First-principles data

Crystal & Symmetry & System & Functional & Remark & Result \\
\hline
Ti$_{2}$Mo$_{2}$C$_{3}$ & R3m, no. 160 & +2% (0001) biaxial strain & r²SCAN & - & electronic DOS in a window of about ±0.2 eV centered on the Fermi energy 0.562 states/eV per atom; energy relative to the unstrained structure 14.80 meV atom⁻¹; mean in-plane normal stress in the tension-positive convention 10.18 GPa \\
NbTaO$_{4}$ & Cm, no. 8 & - & PBE & - & electronic DOS in a window of about ±0.2 eV centered on the Fermi energy 0.543 states/eV per atom \\
GaSbAs$_{2}$ & R3m, no. 160 & at the lattice parameters of GaAlAs$_{2}$ & PBEsol & - & electronic DOS in a window of about ±0.2 eV centered on the Fermi energy 0.473 states/eV per atom; average Fermi velocity 8.254 10⁵ m/s \\
PbGeSbAs & R3m & - & rev-vdW-DF2 & - & electronic DOS in a window of about ±0.2 eV centered on the Fermi energy 0.355 states/eV per atom; average Fermi velocity 9.644 10⁵ m/s \\
monoclinic CoGe & C2/m & - & PBE & - & electronic DOS in a window of about ±0.2 eV centered on the Fermi energy 0.575 states/eV per atom \\
AlMoN$_{2}$ & R$\bar{3}$m, no. 166 & - & PBEsol & - & electronic DOS in a window of about ±0.2 eV centered on the Fermi energy 0.286 states/eV per atom; average Fermi velocity 6.219 10⁵ m/s \\
Pb2RuSnO6 & I4/m, #87 & - & PBEsol & - & electronic DOS in a window of about ±0.2 eV centered on the Fermi energy 0.453 states/eV per atom; spin polarisation of the electronic states near the Fermi level -87.94 %; maximum site-projected spin moment 1.312 μB \\
τ-MnAl & - & - & r2SCAN+rVV10 & - & electronic DOS in a window of about ±0.2 eV centered on the Fermi energy 0.508 states/eV per atom; average Fermi velocity 5.258 10⁵ m/s; spin polarisation of the electronic states near the Fermi level -45.47 %; VRH shear modulus G 88.77 GPa; Hill-averaged Young's modulus 213.3 GPa; single-crystal elastic constant C11 307.5 GPa \\
Ti$_{2}$MoFe & P2/m, no. 10 & -1% [001] uniaxial strain & PBE & - & electronic DOS in a window of about ±0.2 eV centered on the Fermi energy 1.121 states/eV per atom; average Fermi velocity 3.101 10⁵ m/s; spin polarisation of the electronic states near the Fermi level -2.16 %; maximum site-projected spin moment 0.847 μB; energy relative to the unstrained structure 0.664 meV atom⁻¹; σ (uniaxial, tension positive) -1.384 GPa \\
WMoNi$_{2}$ & Pmm2, no. 25 & -0.8% (100) biaxial strain & PBEsol & - & electronic DOS in a window of about ±0.2 eV centered on the Fermi energy 0.850 states/eV per atom; energy relative to the unstrained structure 2.559 meV atom⁻¹; mean in-plane normal stress in the tension-positive convention -3.873 GPa \\
TaWCo$_{6}$ & P$\bar{6}$m2, no. 187 & +1.5% biaxial (11$\bar{2}$0) strain at constant perpendicular cell length & AM05 & - & electronic DOS in a window of about ±0.2 eV centered on the Fermi energy 1.024 states/eV per atom \\
SnCuO2 & - & sheet & PBE & doubtful & electronic DOS in a window of about ±0.2 eV centered on the Fermi energy 0.234 states/eV per atom \\
MgCu2-type SrAl$_{2}$ & - & - & RPBE & - & electronic DOS in a window of about ±0.2 eV centered on the Fermi energy 0.511 states/eV per atom \\
C15 CaAl$_{2}$ & Fd$\bar{3}$m, no. 227 & - & r²SCAN & - & electronic DOS in a window of about ±0.2 eV centered on the Fermi energy 0.434 states/eV per atom \\
Ag$_{3}$Cu$_{3}$In$_{2}$ & Pm, no. 6 & - & PBE & - & electronic DOS in a window of about ±0.2 eV centered on the Fermi energy 0.293 states/eV per atom \\
Ge$_{4}$SnC$_{3}$ & P3m1, no. 156 & +0.5% (0001) biaxial strain & GFN1-xTB (tight binding) & - & electronic DOS in a window of about ±0.2 eV centered on the Fermi energy 0.129 states/eV per atom; energy relative to the unstrained structure 0.464 meV atom⁻¹; mean in-plane normal stress in the tension-positive convention 1.025 GPa \\
Cs2SnPCl & P-6m2, #187 & - & LDA & - & electronic DOS in a window of about ±0.2 eV centered on the Fermi energy 0.489 states/eV per atom \\
NbW$_{6}$ & C2/m, no. 12 & - & PBEsol & - & electronic DOS in a window of about ±0.2 eV centered on the Fermi energy 0.383 states/eV per atom \\
Ba$_{2}$TiVS$_{6}$ & P$\bar{3}$m1, no. 164 & - & PBEsol & doubtful & electronic DOS in a window of about ±0.2 eV centered on the Fermi energy 0.349 states/eV per atom; spin polarisation of the electronic states near the Fermi level 47.94 % \\
NbPBr & P-6m2 & on the lattice of NbPCl & optB88-vdW & - & electronic DOS in a window of about ±0.2 eV centered on the Fermi energy 0.463 states/eV per atom \\
TaMoIr$_{2}$ & P4/mmm, no. 123 & - & PBEsol & - & electronic DOS in a window of about ±0.2 eV centered on the Fermi energy 0.693 states/eV per atom; average Fermi velocity 5.815 10⁵ m/s \\
PbCdTe$_{2}$ & R$\bar{3}$m, no. 166 & - & LDA & doubtful & electronic DOS in a window of about ±0.2 eV centered on the Fermi energy 0.128 states/eV per atom \\
HfTaNb2N4 & P2/m & at 2.5 GPa & r²SCAN & - & electronic DOS in a window of about ±0.2 eV centered on the Fermi energy 0.378 states/eV per atom \\
LaFeIn$_{2}$ & Cmmm, no. 65 & - & revPBE & - & electronic DOS in a window of about ±0.2 eV centered on the Fermi energy 1.115 states/eV per atom; spin polarisation of the electronic states near the Fermi level -36.81 %; maximum site-projected spin moment 2.519 μB \\
SrCdO2 & #123 & on the lattice of SrFeO2 & LDA & - & electronic DOS in a window of about ±0.2 eV centered on the Fermi energy 0.162 states/eV per atom; average Fermi velocity 7.433 10⁵ m/s \\
NbMoSSe$_{3}$ & P3m1, no. 156 & - & rVV10 & - & electronic DOS in a window of about ±0.2 eV centered on the Fermi energy 0.483 states/eV per atom \\
Cd2SeTe & R-3m & - & PBE & - & electronic DOS in a window of about ±0.2 eV centered on the Fermi energy 0.311 states/eV per atom; average Fermi velocity 4.470 10⁵ m/s \\
HfZrVO$_{6}$ & P3m1, no. 156 & - & r²SCAN & - & electronic DOS in a window of about ±0.2 eV centered on the Fermi energy 0.282 states/eV per atom; spin polarisation of the electronic states near the Fermi level 100 %; maximum site-projected spin moment 1.118 μB \\
Cu$_{3}$Au$_{5}$ & I4/mmm, no. 139 & -0.8% [110] uniaxial strain & WC & - & electronic DOS in a window of about ±0.2 eV centered on the Fermi energy 0.285 states/eV per atom \\
HfWFe2 & Pmmm & on the lattice of HfWRu2 & LAK & - & electronic DOS in a window of about ±0.2 eV centered on the Fermi energy 0.838 states/eV per atom; average Fermi velocity 3.268 10⁵ m/s; spin polarisation of the electronic states near the Fermi level 1.73 %; maximum site-projected spin moment 2.644 μB \\
Na2H & P-3m1 & - & LDA & - & electronic DOS in a window of about ±0.2 eV centered on the Fermi energy 0.175 states/eV per atom; average Fermi velocity 7.628 10⁵ m/s \\
TiNbCl6 & Fm-3m & - & PBE & - & electronic DOS in a window of about ±0.2 eV centered on the Fermi energy 0.677 states/eV per atom \\